BaAl₂HfO₆ (R32); DFT (PBEsol); directionally averaged hole effective mass (harmonic mean): 1.048 mₑ
SrPbHf₂O₆ (Amm2); DFT (r2SCAN); directionally averaged hole effective mass (harmonic mean): 0.677 mₑ
Na4TeO5 (P-1), at 4 GPa; DFT (PBE) (remark: doubtful); directionally averaged hole effective mass (harmonic mean): 6.748 mₑ
Ba₂ZrSnO₆ (Fm3̄m), under uniaxial strain of -1.5% in the [111] direction; RPBE; directionally averaged hole effective mass (harmonic mean): 1.216 mₑ
Si₂GeN₄ (P2₁/m); DFT (PBE); directionally averaged hole effective mass (harmonic mean): 1.089 mₑ
YInAlN₃ (Imm2); DFT (PBEsol); directionally averaged hole effective mass (harmonic mean): 0.456 mₑ
Zn₇S₄Se₃ (R3m), +0.8% (0001) biaxial strain; DFT (r2SCAN); directionally averaged hole effective mass (harmonic mean): 0.423 mₑ; energy relative to the unstrained structure: 1.094 meV/atom; ⟨σ∥⟩ (tension positive): 1.223 GPa
GeSi₅N₈ (Pm), -4.5% (001) biaxial strain; DFT (PBE) (remark: doubtful); directionally averaged hole effective mass (harmonic mean): 5.774 mₑ; energy relative to the unstrained structure: 64.32 meV/atom
Sn₅S₂SeTe₂ (I4mm); optB88-vdW; directionally averaged hole effective mass (harmonic mean): 0.258 mₑ
Ge₃Si₃N₈ (Imm2), +1.5% shear deformation between [001] and [010]; PBE+D3; directionally averaged hole effective mass (harmonic mean): 0.784 mₑ
MoCr₂Si₆ (C222), +1% (001) biaxial strain, out-of-plane dimension fixed; DFT (PBE) (remark: doubtful: the gap is so narrow that the bands may be inverted); directionally averaged hole effective mass (harmonic mean): 0.758 mₑ
matlockite-type SrFCl, uniaxial [100] strain of +3%, laterally clamped; DFT (LDA); directionally averaged hole effective mass (harmonic mean): 1.423 mₑ
SrAl₂HfO₆ (R32); rev-vdW-DF2+U (remark: doubtful); directionally averaged hole effective mass (harmonic mean): 1.070 mₑ
PbZrO3 (Amm2), +1.6% biaxial strain in the (001) plane, other dimensions held; LAK; directionally averaged hole effective mass (harmonic mean): 0.692 mₑ; energy relative to the unstrained structure: 7.230 meV/atom; ⟨σ∥⟩ (tension positive): 5.016 GPa
InGaZnO₄ (R3m); DFT (PBE); directionally averaged hole effective mass (harmonic mean): 1.109 mₑ
GaAlO3 (R3m), +1.6% biaxial strain in the (11-20) plane; TASK; directionally averaged hole effective mass (harmonic mean): 0.933 mₑ
HfPtS4 (P2/m), +0.8% biaxial strain in the (001) plane; optB88-vdW; directionally averaged hole effective mass (harmonic mean): 0.589 mₑ; energy relative to the unstrained structure: 0.884 meV/atom; ⟨σ∥⟩ (tension positive): 0.846 GPa
YSc₄InN₆ (C2/m), +0.8% (001) biaxial strain; DFT (PBEsol); directionally averaged hole effective mass (harmonic mean): 0.486 mₑ; energy relative to the unstrained structure: 1.948 meV/atom; ⟨σ∥⟩ (tension positive): 3.427 GPa
SnSiC₂ (P3m1); DFT (r2SCAN); directionally averaged hole effective mass (harmonic mean): 0.474 mₑ
WMoO₆ (P4mm); rSCAN (remark: doubtful); directionally averaged hole effective mass (harmonic mean): 1.621 mₑ
CdZnTe2 (P3m1); DFT (PBE); directionally averaged hole effective mass (harmonic mean): 0.219 mₑ
CdSn₃O₄ (Cm), cell parameters taken from CdZn₃O₄; PW91 (remark: doubtful: the gap is so narrow that the bands may be inverted); directionally averaged hole effective mass (harmonic mean): 0.808 mₑ
Mn₂P₂O₇ (P2₁/c), +1.6% (001) biaxial strain, out-of-plane dimension fixed; RPBE (remark: not the ground state); directionally averaged hole effective mass (harmonic mean): 1.562 mₑ; maximum site-projected spin moment: 4.596 μB
Na₂La₂Ti₃O₁₀ (I4/mmm), at 8 gigapascals; DFT (PBEsol) (remark: doubtful); directionally averaged hole effective mass (harmonic mean): 1.422 mₑ
Ti₂Si₃C₅ (P3m1); DFT (LDA) (remark: doubtful); directionally averaged hole effective mass (harmonic mean): 2.018 mₑ
GeSi₆ (R3m), -1% (0001) biaxial strain; TPSS; directionally averaged hole effective mass (harmonic mean): 0.225 mₑ
CaMg2Sb2 (P-3m1), +2.4% uniaxial strain along [1-100], other dimensions held; DFT (PBE); directionally averaged hole effective mass (harmonic mean): 0.204 mₑ; energy relative to the unstrained structure: 3.870 meV/atom; σ_uniaxial (tensile > 0): 1.775 GPa
ScGa₂AlO₆ (R3̄), R3̄ ordered phase, 100% dissimilar pairs; DFT (LDA) (remark: doubtful); directionally averaged hole effective mass (harmonic mean): 1.951 mₑ
Ba₃HfSn₂O₉ (Pmmm), cell parameters taken from Ba₃HfTi₂O₉; DFT (PBE) (remark: doubtful); directionally averaged hole effective mass (harmonic mean): 1.222 mₑ
GePS₃ (Pc); vdW-DF2; directionally averaged hole effective mass (harmonic mean): 1.444 mₑ
In₃Ga₂P₅ (R3m), -4.5% (0001) biaxial strain, out-of-plane dimension fixed; DFT (LDA); directionally averaged hole effective mass (harmonic mean): 0.196 mₑ; energy relative to the unstrained structure: 58.09 meV/atom; ⟨σ∥⟩ (tension positive): -9.983 GPa
CdZn₃S₂Se₂ (Cmm2), +0.8% (100) biaxial strain; DFT (PBEsol); directionally averaged hole effective mass (harmonic mean): 0.269 mₑ; energy relative to the unstrained structure: 0.892 meV/atom; ⟨σ∥⟩ (tension positive): 0.943 GPa